First-principles data

Formula & Space group & System & Theory & Remark & Result \\
\hline
AuCuIn$_{4}$ & P4/mmm & +1% biaxial strain in the (110) plane, other dimensions held & HSE06 & - & lowest optical-branch frequency at the BZ center (negative for an imaginary mode) 63.20 cm-1 \\
AgTi$_{4}$ & I4/mmm & - & vdW-DF3-opt1 & - & atomic volume 17 Å3/atom \\
K$_{2}$CdGeS$_{4}$ & C2 & - & PET-OMAD-S+D3(BJ) (machine-learned potential) & - & bulk elastic modulus 28 GPa \\
Y$_{4}$Ga$_{2}$Al & R$\bar{3}$m & - & HSE06 & - & density of electronic states g(E) within roughly 0.2 eV on either side of the Fermi level 0.754 states/eV per atom \\
MgPd$_{3}$Ag$_{2}$ & P$\bar{3}$m1 & - & PBEsol & - & enthalpy of formation -0.3 eV/atom \\
SrZnCu2As2 & P-3m1 & - & PBEsol & - & atomic volume 18 Å3/atom \\
SrCaPt$_{2}$Ga & Imm2 & - & HSE06 & - & computed E$_{gap}$ 0.0 eV \\
Bi$_{2}$Se$_{2}$BrCl & Pm & - & HSE06+D3(BJ) & - & highest Γ-point phonon frequency of the simulation cell 193.9 cm-1 \\
ScGe$_{2}$SbSe$_{2}$S$_{3}$ & Cm & - & PET-OMat-S (machine-learned potential) & doubtful: the cell and its end members may not have kept one structure & mixing energy relative to ScGe$_{2}$SbSe$_{5}$ and ScGe$_{2}$SbS$_{5}$ in the Cm structure 4.273 meV/atom \\
SrCu2SiS4 & I-42m & +2.4% biaxial strain in the (001) plane & PBEsol & - & atomic volume 19 Å3/atom \\
Ca$_{3}$PCl$_{3}$ perovskite & - & - & HSE06 & - & computed E$_{gap}$ 2.8 eV \\
Ba3Lu4O9 & R32 & - & r2SCAN+D3(BJ) & - & hole effective mass m$_{h}$* harmonically averaged over directions 1.048 m₀ \\